DFT results

1. amorphous SiO2 with 4.1 OH per nm², N atom (bonded to 2 C and Al) of intact adsorbed Al(NMe2)3, coverage 0.69 per nm²: HSE06 ΔSCF on r²SCAN+rVV10 geometries (remark: not checked against measurements; one small patch, and a learned potential made the glass; the surface is metastable, as it has a lower form; at best metastable, as a reacted form is lower) core-level N 1s binding-energy shift (relative to N bonded to 2 C and Al in gaseous Al(NMe2)3) -0.10 eV
2. bare W(110), N atom (in C6H6N; bonded to H and C, and to 2 W of the surface) of the adsorbed product of the step aniline → NHPh* + H* (aniline dissociates at a bond to H), coverage 0.88 per nm²: PBEsol ΔSCF on r²SCAN+rVV10 geometries (remark: not checked against measurements; the product may have lower forms) core-level N 1s binding-energy shift (relative to N bonded to 2 H and C in gaseous aniline, after adding the adsorbate-free surface's work function) -1.70 eV
3. p(2×1)-O/Mo(110) (0.5 ML, threefold hollow), N atom (in C2H6N; bonded to 2 C, and to 2 Mo of the surface) of the adsorbed product of the step SiMe3(NMe2) → SiMe3* + NMe2*, adsorbed at an areal density of 0.89/nm²: PBEsol ΔSCF on r²SCAN+rVV10 geometries (remark: not checked against measurements; the product may have lower forms) core-level N 1s binding-energy shift (relative to N bonded to 2 C and Si in gaseous SiMe3(NMe2), after adding the adsorbate-free surface's work function) -0.29 eV
4. pseudomorphic Al0.25Ga0.75N on GaN(0001), N atom (bonded to 1 Al at 1.91 Å and 3 Ga at 1.95 Å; 5.1 Å from the defect's centre; 4.2 Å into the Al0.25Ga0.75N from the interface at the N face (000-1) of GaN) at an N vacancy (charge +1; 0.9 Å into the GaN from the interface at the N face (000-1) of GaN) in a stack: PBEsol ΔSCF on HSE06 geometries (remark: atoms' shifts narrowly missed their lab check; one small model of the interface; the alloy is an ordered stand-in) core-level N 1s binding-energy shift (relative to the same atom without the defect) 0.34 eV, initial-state part of the N 1s shift (relative to the same atom without the defect) 0.38 eV, final-state (screening) part of the N 1s shift (relative to the same atom without the defect) -0.04 eV
5. amorphous InGaZnO4 surface at a coverage of 6.9 OH per nm², N atom (in C10H31N5Ta; bonded to 2 C and Ta, and to Ga of the surface) of reacted Ta(NMe2)5 (turned into C10H31N5Ta (with H from the slab, on Ga and O)), adsorbed at an areal density of 0.86/nm²: HSE06 ΔSCF on r²SCAN+rVV10 geometries (remark: not checked against measurements; one small patch, and a learned potential made the glass; the surface is metastable, as it has a lower form; other products may be lower) core-level N 1s binding-energy shift (relative to N bonded to 2 C and Ta in gaseous Ta(NMe2)5, the mean over its unlike such atoms) 0.63 eV
6. germanium, pair made of substitutional Al and substitutional N, at the measured lattice, charge -2, atom: N with 1 Al at 1.87 Å and 2 Ge at 1.91 to 1.92 Å, part of the defect: HSE06 ΔSCF on r²SCAN geometries (remark: such values missed their lab check; one k-point can split like atoms by about 0.3 eV) core-level N 1s binding-energy shift (relative to N on Ge's site at charge -1) -0.57 eV
7. diamond cubic Si in Fd-3m, Sn on Si's site next to interstitial N, charge +1, atom: N with 3 Si at 1.71 to 1.76 Å, part of the defect: r²SCAN ΔSCF (remark: such values missed their lab check; one k-point can split like atoms by about 0.3 eV) core-level N 1s binding-energy shift (relative to N on Si's site at charge -1) 0.56 eV, initial-state part of the N 1s shift (relative to N on Si's site at charge -1) 0.19 eV, final-state (screening) part of the N 1s shift (relative to N on Si's site at charge -1) 0.37 eV
8. Si2N2O in Cmc21, C on N's site next to a vacancy of O, charge +1, atom: N with 3 Si at 1.65 to 1.77 Å, 2.7 Å from the defect: HSE06 ΔSCF on r²SCAN geometries (remark: such values missed their lab check) core-level N 1s binding-energy shift (relative to the perfect crystal) 1.58 eV
9. wurtzite AlN in P63mc, Mg on Al's site next to O on N's site, charge 0, atom: N with 3 Al at 1.84 to 1.85 Å and 1 Mg at 2.00 Å, 2.0 Å from the defect: HSE06 ΔSCF on r²SCAN geometries (remark: such values missed their lab check) core-level N 1s binding-energy shift (relative to the perfect crystal) -0.69 eV
10. beta-silicon nitride, pair made of O at the N position and the N vacancy, charge 0, on the N site with 3 Si at 1.73 Å and the N site with 3 Si at 1.73 to 1.74 Å, atom: N with 3 Si at 1.71 to 1.72 Å, 3.1 Å from the defect: HSE06 ΔSCF on r²SCAN geometries (remark: such values missed their lab check) core-level N 1s binding-energy shift (relative to the same site in the perfect crystal) -0.58 eV, core-level N 1s binding-energy shift (relative to the mean over N's sites in the perfect crystal) -0.47 eV
11. hydroxylated m-ZrO2(-111) slab with 4.5 bridge-bonded OH per nm² of surface, N atom (in C9H24HfN3; bonded to 2 C and Hf) of the adsorbed product of the step O-H* + Hf(NEtMe)4 → O-Hf(NEtMe)3* + HNEtMe, adsorbed at an areal density of 0.75/nm²: HSE06 ΔSCF on r²SCAN+rVV10 geometries (remark: not checked against measurements; the product may have lower forms) core-level N 1s binding-energy shift (relative to N bonded to 2 C and Hf in gaseous Hf(NEtMe)4) -0.70 eV
12. bare Ir(111) slab, N atom (bonded to N and C, and to Ir of the surface) of intact adsorbed benzotriazole, adsorbed at an areal density of 0.98/nm²: RPBE ΔSCF on r²SCAN+rVV10 geometries (remark: not checked against measurements) core-level N 1s binding-energy shift (relative to N bonded to N and C in gaseous benzotriazole, after adding the adsorbate-free surface's work function) -0.97 eV
13. hydroxylated α-Al2O3(0001), with 15.3 bridging OH per nm², N atom (in C6H6N; bonded to H and C, and to 2 Al of the surface; donating 2 H bonds to O) of the adsorbed product of the step OH* + aniline → NHPh* + H2O, coverage 0.73 per nm²: r²SCAN ΔSCF on r²SCAN+rVV10 geometries (remark: not checked against measurements; the product may have lower forms) core-level N 1s binding-energy shift (relative to N bonded to 2 H and C in gaseous aniline) -3.75 eV, initial-state part of the N 1s shift (relative to N bonded to 2 H and C in gaseous aniline) -2.09 eV, final-state (screening) part of the N 1s shift (relative to N bonded to 2 H and C in gaseous aniline) -1.66 eV
14. bare TiN (100) substrate, N atom (bonded to 2 C and Si, and to Ti of the surface) of intact adsorbed trimethyl(pyrrolidino)silane, adsorbed at an areal density of 0.86/nm²: r²SCAN ΔSCF on r²SCAN+rVV10 geometries (remark: not checked against measurements; the hole is probably overscreened in this small cell) core-level N 1s binding-energy shift (relative to N bonded to 2 C and Si in gaseous SiMe3(NC4H8), after adding the adsorbate-free surface's work function) -0.31 eV, final-state (screening) part of the N 1s shift (relative to N bonded to 2 C and Si in gaseous SiMe3(NC4H8), after adding the adsorbate-free surface's work function) -1.86 eV
15. amorphous HfO2 surface at a coverage of 6.7 OH per nm², N atom (bonded to H and 2 C; donating an H bond to O) of intact adsorbed imidazole, adsorbed at an areal density of 0.84/nm²: HSE06 ΔSCF on r²SCAN+rVV10 geometries (remark: not checked against measurements; one small patch, and a learned potential made the glass) core-level N 1s binding-energy shift (relative to N bonded to H and 2 C in gaseous imidazole) -0.83 eV
16. anatase TiO2(001) hydroxylated to 4.7 terminal OH groups/nm², N atom (bonded to 2 C and Si, and to Ti of the surface) of intact adsorbed SiMe3(NMe2), adsorbed at an areal density of 0.78/nm²: HSE06 ΔSCF on r²SCAN+rVV10 geometries (remark: not checked against measurements; the real surface's full reconstruction is left out; at best metastable, as a reacted form is lower) core-level N 1s binding-energy shift (relative to N bonded to 2 C and Si in gaseous SiMe3(NMe2)) 0.45 eV
17. c-boron nitride, B self-interstitial, charge +3, atom: N with 5 B at 1.52 to 1.72 Å, 1.5 Å from the defect: r²SCAN ΔSCF (remark: such values missed their lab check) core-level N 1s binding-energy shift (relative to the perfect crystal) 3.19 eV, initial-state part of the N 1s shift (relative to the perfect crystal) 3.47 eV, final-state (screening) part of the N 1s shift (relative to the perfect crystal) -0.28 eV
18. bare RuAl (110) substrate, N atom (bonded to N, and to Ru of the surface) of intact adsorbed N2O, adsorbed at an areal density of 1.00/nm²: PBEsol ΔSCF on r²SCAN+rVV10 geometries (remark: not checked against measurements; at best metastable, as a reacted form is lower) core-level N 1s binding-energy shift (relative to N bonded to N in gaseous N2O, after adding the adsorbate-free surface's work function) -5.84 eV
19. bare Cu(111) slab, N atom (bonded to 2 C and Si, and to Cu of the surface) of intact adsorbed SiMe3(NMe2), adsorbed at an areal density of 1.14/nm²: r²SCAN ΔSCF on r²SCAN+rVV10 geometries (remark: not checked against measurements; the hole is probably overscreened in this small cell) core-level N 1s binding-energy shift (relative to N bonded to 2 C and Si in gaseous SiMe3(NMe2), after adding the adsorbate-free surface's work function) 0.12 eV, final-state (screening) part of the N 1s shift (relative to N bonded to 2 C and Si in gaseous SiMe3(NMe2), after adding the adsorbate-free surface's work function) -2.31 eV
20. bare Ru(0001) slab, N atom (bonded to 2 H and C, and to Ru of the surface) of intact adsorbed aniline, adsorbed at an areal density of 0.99/nm²: r²SCAN ΔSCF on r²SCAN+rVV10 geometries (remark: not checked against measurements) core-level N 1s binding-energy shift (relative to N bonded to 2 H and C in gaseous aniline, after adding the adsorbate-free surface's work function) 0.32 eV, initial-state part of the N 1s shift (relative to N bonded to 2 H and C in gaseous aniline, after adding the adsorbate-free surface's work function) 3.15 eV, final-state (screening) part of the N 1s shift (relative to N bonded to 2 H and C in gaseous aniline, after adding the adsorbate-free surface's work function) -2.83 eV
21. gallium(III) nitride, Zr at the Ga position, charge +1, atom: N with 4 Ga at 1.96 to 1.99 Å, 3.1 Å from the defect: r²SCAN ΔSCF (remark: such values missed their lab check) core-level N 1s binding-energy shift (relative to the perfect crystal) 0.51 eV, initial-state part of the N 1s shift (relative to the perfect crystal) 0.58 eV, final-state (screening) part of the N 1s shift (relative to the perfect crystal) -0.07 eV
22. Si2N2O film on the Si(001) substrate, N atom (bonded to 3 Si at 1.72 to 1.77 Å; 3.2 Å into the amorphous Si2N2O from the interface) in a stack: PBEsol ΔSCF on HSE06 geometries (remark: atoms' shifts narrowly missed their lab check; one small model of the interface) core-level N 1s binding-energy shift (relative to the mean line inside the amorphous Si2N2O) -0.02 eV, initial-state part of the N 1s shift (relative to the mean line inside the amorphous Si2N2O) 0.12 eV, final-state (screening) part of the N 1s shift (relative to the mean line inside the amorphous Si2N2O) -0.14 eV
23. orthorhombic-phase Hf0.5Zr0.5O2 with TiN(111) top and bottom electrodes and 5.6 O atoms added per nm², N atom (bonded to 1 Al at 2.04 Å and 5 Ti at 2.07 to 2.23 Å; bonded to the added Al; 1.0 Å into the electrode from the electrode's outer plane that the polarization points towards) at Al on Ti's site (in the electrode's outer plane that the polarization points towards) in a stack: r²SCAN ΔSCF (remark: atoms' shifts narrowly missed their lab check; one small model of the interface; the oxide has a head-to-head domain wall) core-level N 1s binding-energy shift (relative to the same atom without the defect) -0.25 eV
24. Si4O5N2 film on the Si(001) substrate, N atom (bonded to 4 Si at 1.79 to 2.02 Å; 5.9 Å from the defect's centre; 1.7 Å into the amorphous Si4O5N2 from the interface) at a Si vacancy (charge 0; 1.8 Å into the Si from the interface) in a stack: r²SCAN ΔSCF on HSE06 geometries (remark: atoms' shifts narrowly missed their lab check; one small model of the interface; atoms move off their sites; not converged with the cell's size) core-level N 1s binding-energy shift (relative to the same atom without the defect) 1.60 eV
25. 4H-silicon carbide in P63mc, pair made of B at the C position and N at the C position, 4H polytype, charge 0, on the C site with 4 Si at 1.89 Å and the C site with 4 Si at 1.88 to 1.90 Å, atom: N with 4 Si at 1.88 to 1.95 Å, part of the defect: PBEsol ΔSCF on r²SCAN geometries (remark: such values missed their lab check) core-level N 1s binding-energy shift (relative to N on C's site at charge +1) -0.51 eV
26. slab of GaN with Si3N4-covered polar faces, N atom (bonded to 3 Si at 1.71 to 1.84 Å; 5.7 Å into the amorphous Si3N4 from the interface at the Ga face (0001) of GaN) in a stack: HSE06 ΔSCF (remark: atoms' shifts narrowly missed their lab check; one small model of the interface; includes this model's interface dipole) core-level N 1s binding-energy shift (relative to the mean line inside the GaN) 0.19 eV
27. slab of Al0.25Ga0.75N with Si3N4-covered polar faces, N atom (bonded to 2 Si at 1.73 to 1.78 Å and 1 Ga at 2.01 Å; 2.7 Å from the defect's centre; 1.4 Å into the amorphous Si3N4 from the interface at the metal face (0001) of Al0.25Ga0.75N) at interstitial H (charge -1; 0.9 Å into the amorphous Si3N4 from the interface at the metal face (0001) of Al0.25Ga0.75N) in a stack: r²SCAN ΔSCF on HSE06 geometries (remark: atoms' shifts narrowly missed their lab check; one small model of the interface; a bond of the stack has broken; includes this model's interface dipole) core-level N 1s binding-energy shift (relative to the mean line inside the Al0.25Ga0.75N without the defect) -0.46 eV
28. hydroxylated h-La2O3(0001) with 10.0 OH nm⁻², N atom (in C6H16HfN2; bonded to 2 C and Hf; one of 2 alike) of the adsorbed product of the step O-H* + O-Hf(NEtMe)3* → (O)2Hf(NEtMe)2* + HNEtMe (earlier: Hf(NEtMe)4 binds at O-H and loses NEtMe as HNEtMe), adsorbed at an areal density of 0.83/nm²: r²SCAN ΔSCF on r²SCAN+rVV10 geometries (remark: not checked against measurements; one of several forms of this termination; the surface is metastable, as it has a lower form; the product may have lower forms; a little less sure, as it converged slowly) core-level N 1s binding-energy shift (relative to N bonded to 2 C and Hf in gaseous Hf(NEtMe)4) -1.80 eV, final-state (screening) part of the N 1s shift (relative to N bonded to 2 C and Hf in gaseous Hf(NEtMe)4) -0.60 eV